Computed values

Q: What does r2SCAN+rVV10 give for the reaction Si-H + HCl → Si-Cl + H2 of one molecule with one Si-H bond in hydrogenated amorphous silicon carbide (SiC:H) with 42% H (modelled as Si40C44H60) (at one 1.48 Å bond picked as typical, with the attacked Si bonded to H at 1.48, C at 1.92, C at 1.93 and C at 2.03 Å, and the leaving H to 1 Si) (remark: barely checked against measurements; the glass is a bond-switching model; probably about 0.2 eV too low, to judge by coupled cluster on molecules)?
A: The TS energy (relative to the isolated molecule and bare glass) is 1.75 eV and the ΔE‡ relative to the molecule's lowest minimum beside the bond is 1.51 eV.